Computed values

* ScAg2Zn in P4mm, (110) surface, 7.0 Å film: N12 (remark: doubtful: it includes the strain energy of another functional's geometry) surface energy 1.10 J/m2
* La<sub>2</sub>HfO<sub>5</sub> in C2/c: HSE theoretical widest gap near the Fermi level 4.878 eV, theoretical gap between filled and empty levels 4.878 eV
* kesterite Cu<sub>2</sub>ZnSnS<sub>4</sub>, Sc at the Sn position (Sc<sub>Sn</sub>), substituted fraction x = 1/4: GGA-PBEsol substitution energy -2.74 eV
* TiPtPdAu in I-4m2, (100) surface, 7.9 Å film: DFT-LDA density of states within about 0.2 eV of the Fermi level 0.974 states/eV per atom
* MgZn<sub>2</sub>SSe<sub>2</sub> in I-4m2, neutral S-on-Mg antisite defect (S<sub>Mg</sub>), 54-atom host supercell, chemical potentials taken from the elemental phases: PET-MAD-S 1.6+D3(BJ) (machine-learned potential) defect formation energy 4.79 eV
* dittmarite-type KH₂NiPO₅, (100) facet, 8.3 Å film: GGA-PBEsol electron affinity 4.15 eV
* CrAs<sub>2</sub> in Pnn2: GGA-PBEsol lattice constant a 5.383 Å, lattice constant b 6.253 Å, lattice constant c 2.982 Å
* NiSeO<sub>4</sub> in Cmcm, Nb at the Se position (Nb<sub>Se</sub>), substituted fraction x = 1/6: GGA-PBEsol substitution energy -6.14 eV